Computed values

crystal & case & functional & remark & result \\
\hline
bare TiN(100) & reaction [C5H8N]* + Ru(tmm)(CO)3 → [C5H8N]Ru(tmm)(CO)2* + CO (Ru(tmm)(CO)3 = tricarbonyl(trimethylenemethane)ruthenium) at a full inhibitor layer of pentanenitrile (bound by BuCN → C5H8N* + ½ H2; 2.8 per nm²), 1.78 nm² cell, gas at 10 Pa & transition-state theory on rev-vdW-DF2//r²SCAN+rVV10 & not checked against measurements; its electronic state is in doubt; with estimated vibrations & log10 of the net rate per site in s⁻¹ at 150 °C, for this reaction in the absence of competing ones -16.3; log10 of the net rate per site in s⁻¹ at 250 °C, for this reaction in the absence of competing ones -13.7; log10 of the net rate per site in s⁻¹ at 350 °C, for this reaction in the absence of competing ones -11.8 \\
aminated m-HfO$_{2}$(001) (3.8 μ-NH$_{2}$ and 3.8 μ-OH per nm²) & HfCl4 adsorbed on a full inhibitor layer of aniline (bound by aniline + NH2* → C6H6N* + NH3; 3.8 per nm²), less one molecule per cell,, A = 1.06 nm² per cell & transition-state theory on optB88-vdW//r²SCAN+rVV10 & not checked against measurements; the slab has a lower form; with estimated vibrations & molecular desorption activation energy from the local Arrhenius slope at 250 °C 1.81 eV; common logarithm of k$_{des}$ in s⁻¹ for the molecularly adsorbed species leaving intact at 150 °C -3.3; common logarithm of k$_{des}$ in s⁻¹ for the molecularly adsorbed species leaving intact at 250 °C 0.8; common logarithm of k$_{des}$ in s⁻¹ for the molecularly adsorbed species leaving intact at 350 °C 3.6 \\
amorphous MoO3 with 4.1 OH per nm² (a model of molybdenum's native oxide), carrying the product of Ru(cymene)(chd) → Ru(cymene)* + chd & reaction Ru(cymene)* + H2 → RuH(cymene)* + H* (with that H on an atom that held the fragment), 1.46 nm² cell, gas at 10 Pa & transition-state theory on optB88-vdW//r²SCAN+rVV10 & not checked against measurements; a lower path may exist; from a constrained structure, not a true saddle; includes a rearrangement of the surface; one patch of a glass that a learned potential made; the precursor's own reaction is doubtful; with estimated vibrations & Arrhenius activation energy of the reaction from the adsorbed state at 250 °C 0.28 eV; log10 of the forward rate constant from the adsorbed state (s⁻¹) at 250 °C 11.5; log10 of the one-way (forward) rate per site in s⁻¹ at 250 °C, with no reverse reaction 2.4 \\
bare Ru(0001) & reaction RuO4 → RuO3* + O* at a full inhibitor layer of 1-octanethiol (bound by OctSH → C8H17S* + ½ H2; 5.7 per nm²), 1.57 nm² cell, gas at 10 Pa & transition-state theory on r²SCAN+rVV10 & not checked against measurements; from a constrained structure, not a true saddle; other bonds change too; the inhibitors move aside, over an unknown barrier; the rate leaves out the wait in a deeper state, so may be far too fast; the top may be a constrained point on the way into the layer; with estimated vibrations & log10 k$_{r}$ (reverse reaction, k$_{r}$ in s⁻¹) at 250 °C -17.0 \\